Within r2SCAN+U, Sr$_2$CuPdO$_5$ (Cmc2$_1$) is found to have a maximum local spin magnetic moment μ$_{spin}$ within a sphere of 0.58 Bohr magnetons and an energy by which the best altermagnetic configuration is favored over the best non-altermagnetic one of -23 meV per magnetic atom.